{"compound": "CoTa2Hf2Zr", "space_group": "I-4m2, No. 119", "method": "DFT-HSE06", "remark": "doubtful: it includes the strain energy of another functional's geometry", "energy relative to the composition-weighted average of ZrHf4Co and ZrTa4Co in their P4/mmm forms [meV/atom]": -131.0}